| Compound | Symmetry | System | Method | Remark | Result |
|---|---|---|---|---|---|
| monoclinic ZrO2 | P21/c | interstitial Zr (Zr_i), charge 0, atom: Zr with 7 O at 2.05 to 2.29 Å, 4.5 Å from the defect | r2SCAN | - | QTAIM atomic charge of Zr in the ground state 2.65 e |
| clean NiAl(110) | - | Zr atom (bonded to 4 Cl, and to Ni of the surface) of intact adsorbed ZrCl4, adsorbed at an areal density of 1.08/nm² | r2SCAN on r2SCAN+rVV10 geometries | - | Q_Bader of Zr (ground state) 2.01 e; Bader atomic charge q(Zr) in the core-hole final state, hole charge counted 1.64 e; increase in the adsorbate's Bader electron population with the core hole (an overestimate of the charge transfer) 1.20 |
| (101)-oriented α-cristobalite SiO2 with surface concentrations of 2.4 × 10¹⁴ OSi(CH3)3/cm² and 2.4 × 10¹⁴ OH/cm² | - | Zr atom (bonded to 4 Cl, and to O of the surface) of intact adsorbed ZrCl4, adsorbed at an areal density of 0.61/nm² | r2SCAN on r2SCAN+rVV10 geometries | one of several forms of this termination | Q_Bader of Zr (ground state) 2.39 e; Bader atomic charge q(Zr) in the core-hole final state, hole charge counted 2.32 e; increase in the adsorbate's Bader electron population with the core hole (an overestimate of the charge transfer) 0.21 |
| Zr (single atom) / free-standing 1L h-BN with one V_N | - | initial adsorption site, atom arriving from below | r2SCAN+rVV10 | - | Bader charge on the Zr atom 0.93 e; Hirshfeld magnetic moment of Zr 0.68 μ_B; total magnetization 1 μ_B; shortest zirconium–boron distance 2.28 Å |
| hydroxylated monoclinic HfO2(-111) surface (2.3 terminal OH/nm², 2.3 bridging OH/nm²) | - | Zr atom (in Cl3Zr; bonded to 3 Cl, and to 3 O of the surface) of the adsorbed product of the step O-H* + ZrCl4 → O-ZrCl3* + HCl, adsorbed at an areal density of 0.76/nm² | r2SCAN on r2SCAN+rVV10 geometries | the product may have lower forms | Q_Bader of Zr (ground state) 2.52 e; Bader atomic charge q(Zr) in the core-hole final state, hole charge counted 2.49 e; increase in the adsorbate's Bader electron population with the core hole (an overestimate of the charge transfer) 0.53 |
| amorphous ZrO2 film with TiN(001) top and bottom electrodes and 5.2 × 10¹⁴ cm⁻² of extra oxygen | - | Zr atom (bonded to 7 O at 1.99 to 2.79 Å; bonded to the added O; 3.6 Å into the amorphous ZrO2 from the electrode's outer plane) at interstitial O (1.7 Å into the amorphous ZrO2 from the electrode's outer plane) in a stack | r2SCAN | one small model of the interface; includes a wider rearrangement of the stack; atoms move off their sites | topological (Bader) charge of Zr in the ground state 2.66 e; screening charge (electrons gained) on the core-hole atom in bands within roughly 1 eV of EF 0.18 |
| Zr on Ti's site in amorphous TiN | - | mean over sites | r2SCAN | a learned potential made the glass | Bader charge on the Zr atom 1.95 e; V_Bader(Zr) 12.5 Å^3; Zr magmom 0.0 μ_B; d_min(Zr–X), X = any neighbouring atom 2.12 Å |
| Co | P63/mmc | (0001) cleavage through a layer of substitutional Zr on Co sites, zirconium sheet concentration 4.78/nm², equivalent to 1 in every 4 primitive planar cells, neutral supercell, split at an interlayer distance of 1.98 Å and then relaxed, Zr on the exposed face | PBEsol | - | Bader charge on Zr 1.22 e; closest Zr-Co contact 2.545 Å; vertical position of Zr with respect to the outermost host atom (positive outward) 0.66 Å; μ(Zr) 0.31 μ_B |
| InN | P63mc | Zr substituting for In at the I1 intrinsic stacking fault on (0001), in the q = +1 charge state | r2SCAN | - | Bader charge on Zr at the site closest to the fault plane 2.31 e; distance between zirconium and its closest atom, for Zr on the site nearest the fault plane 2.088 Å; zirconium Bader net charge away from the fault (bulk-like site) 2.31 e; nearest-neighbor distance of Zr far from the fault 2.084 Å |
| clean AlN(10-10) | - | Zr atom (bonded to 4 Cl, and to 2 N of the surface) of intact adsorbed ZrCl4, adsorbed at an areal density of 1.08/nm² | r2SCAN on r2SCAN+rVV10 geometries | - | Q_Bader of Zr (ground state) 2.33 e |
| IrAl | Pm-3m | Zr substituting for Ir at the (110) antiphase boundary, fault vector 1/2[1-11], slid laterally off the ideal configuration | r2SCAN | - | Bader charge on Zr at the site closest to the fault plane 1.30 e; distance between zirconium and its closest atom, for Zr on the site nearest the fault plane 2.721 Å; zirconium Bader net charge away from the fault (bulk-like site) 0.97 e; nearest-neighbor distance of Zr far from the fault 2.689 Å; relaxation volume far from the fault 10.1 Å^3 |
| Si | Fd-3m | Zr substituting for Si at an intrinsic stacking fault (ISF) on (111), in the q = 0 charge state | r2SCAN (VASP) | - | Bader charge on Zr at the site closest to the fault plane 1.4 e; distance from Zr on the site closest to the fault plane to its nearest Si neighbor 2.559 Å; distance of the Zr atom from its nominal position when occupying the site nearest the fault plane 1.04 Å; zirconium Bader net charge away from the fault (bulk-like site) 1.4 e; smallest zirconium–silicon separation well away from the fault 2.545 Å; off-site shift Δr(Zr) at a site remote from the fault 0.89 Å |
| clean Si-Co-Si trilayer-terminated CoSi2(111) | - | Zr atom (in Cl3Zr; bonded to 3 Cl, and to 4 Si and 3 Co of the surface) of reacted ZrCl4 (split into Cl3Zr (on Co and Si) and Cl (on Co and Si)), adsorbed at an areal density of 0.91/nm² | r2SCAN on r2SCAN+rVV10 geometries | other products may be lower | Q_Bader of Zr (ground state) 1.98 e; Bader atomic charge q(Zr) in the core-hole final state, hole charge counted 1.58 e; increase in the adsorbate's Bader electron population with the core hole (an overestimate of the charge transfer) 1.28 |
| orthorhombic Hf0.5Zr0.5O2 between W(001) electrodes with 6.0 more O per nm² | - | Zr atom (bonded to 8 O at 2.03 to 2.67 Å; 5.4 Å into the orthorhombic Hf0.5Zr0.5O2 from the electrode's outer plane that the polarization points away from) in a stack | r2SCAN | one small model of the interface; the stack has a lower, rebuilt form | topological (Bader) charge of Zr in the ground state 2.70 e |
| HfZrO4 | Pc | vacancy of Hf next to a vacancy of O, polar orthorhombic phase, Hf and Zr in alternate (001) planes, charge -2, on the O site with 2 Hf at 2.04 to 2.13 Å and 1 Zr at 2.17 Å | r2SCAN | - | Bader atomic charge at a single Zr site (distance to defect centre: 3.4 Å) 2.65 e; Bader atomic charge at a single Zr site (distance to defect centre: 3.5 Å) 2.63 e; Bader atomic charge at a single O site (distance to defect centre: 3.8 Å) -1.36 e; Bader atomic charge at a single Zr site (distance to defect centre: 4.0 Å) 2.65 e |
| GaN | P63mc | substitutional Zr solute on the Ga site at the (0001) deformation fault (I2), in the q = +1 charge state | r2SCAN | - | Bader charge on Zr at the site closest to the fault plane 2.30 e; distance between zirconium and its closest atom, for Zr on the site nearest the fault plane 2.05 Å; zirconium Bader net charge away from the fault (bulk-like site) 2.32 e; nearest-neighbor distance of Zr far from the fault 2.052 Å |
| W | Im-3m | Zr replacing W at the peak of the γ-surface path for a 1/2[11-1] displacement on (112) | r2SCAN | - | Bader charge on Zr at the site closest to the fault plane 1.28 e; distance between zirconium and its closest atom, for Zr on the site nearest the fault plane 2.782 Å; zirconium Bader net charge away from the fault (bulk-like site) 1.29 e; nearest-neighbor distance of Zr far from the fault 2.788 Å; relaxation volume far from the fault 4.2 Å^3 |
| amorphous InGaZnO4 with 6.9 OH groups/nm² | - | Zr atom (bonded to 4 N, and to O of the surface) of intact adsorbed Zr(NMe2)4, adsorbed at an areal density of 0.86/nm² | r2SCAN on r2SCAN+rVV10 geometries | one small patch, and a learned potential made the glass; the surface is metastable, as it has a lower form; at best metastable, as a reacted form is lower | Q_Bader of Zr (ground state) 2.41 e; Bader atomic charge q(Zr) in the core-hole final state, hole charge counted 2.31 e; increase in the adsorbate's Bader electron population with the core hole (an overestimate of the charge transfer) 0.20 |
| pristine α-Al2O3(0001) | - | Zr atom (bonded to 4 Cl, and to 3 O of the surface) of intact adsorbed ZrCl4, adsorbed at an areal density of 0.73/nm² | r2SCAN on r2SCAN+rVV10 geometries | - | Q_Bader of Zr (ground state) 2.49 e |
| GaSb | F-43m | Zr substituting for Ga at the (110) antiphase boundary, in the q = +1 charge state | r2SCAN (VASP) | - | Bader charge on Zr at the site closest to the fault plane 1.5 e; distance from Zr on the site closest to the fault plane to its nearest Ga neighbor 2.685 Å; distance of the Zr atom from its nominal position when occupying the site nearest the fault plane 0.13 Å; zirconium Bader net charge away from the fault (bulk-like site) 1.5 e; smallest zirconium–antimony separation well away from the fault 2.811 Å; off-site shift Δr(Zr) at a site remote from the fault 0.02 Å |
| RuAl | Pm-3m | Zr on Al's site at the top of the slip by [001] on (110) | r2SCAN | this method probably overstates the magnetism | Bader charge on Zr at the site closest to the fault plane 1.60 e; distance between zirconium and its closest atom, for Zr on the site nearest the fault plane 2.517 Å; zirconium Bader net charge away from the fault (bulk-like site) 1.59 e; nearest-neighbor distance of Zr far from the fault 2.66 Å |
| Re | P63/mmc | substitutional Zr solute on the Re site at the (0001) deformation fault (I2) | r2SCAN | - | Bader charge on Zr at the site closest to the fault plane 1.55 e; distance between zirconium and its closest atom, for Zr on the site nearest the fault plane 2.838 Å; zirconium Bader net charge away from the fault (bulk-like site) 1.51 e; nearest-neighbor distance of Zr far from the fault 2.825 Å; relaxation volume far from the fault 6.9 Å^3 |
| Au | Fm-3m | Zr substituting for Au at an intrinsic stacking fault (ISF) on (111) | r2SCAN (VASP) | - | Bader charge on Zr at the site closest to the fault plane 1.9 e; distance from Zr on the site closest to the fault plane to its nearest Au neighbor 2.906 Å; distance of the Zr atom from its nominal position when occupying the site nearest the fault plane 0.01 Å; zirconium Bader net charge away from the fault (bulk-like site) 1.9 e; smallest zirconium–gold separation well away from the fault 2.905 Å; off-site shift Δr(Zr) at a site remote from the fault 0.00 Å |
| WSi2 | I4/mmm | Zr on W's site at the stacking fault on (110), with a shift of 1/4[1-11] | r2SCAN | - | Bader charge on Zr at the site closest to the fault plane 1.18 e; distance between zirconium and its closest atom, for Zr on the site nearest the fault plane 2.614 Å; zirconium Bader net charge away from the fault (bulk-like site) 1.15 e; nearest-neighbor distance of Zr far from the fault 2.624 Å; relaxation volume far from the fault 7.8 Å^3 |